At the PBEsol-1/2 level, tetragonal HgAl2SiSb4 (space group I-4) shows a difference between the minimum direct gap and the fundamental gap in PBEsol-1/2 of 0.00 eV.

At the PBEsol-1/2 level, CuAu-ordered InAlAs2 (space group P-4m2) shows a difference between the minimum direct gap and the fundamental gap in PBEsol-1/2 of 0.00 eV.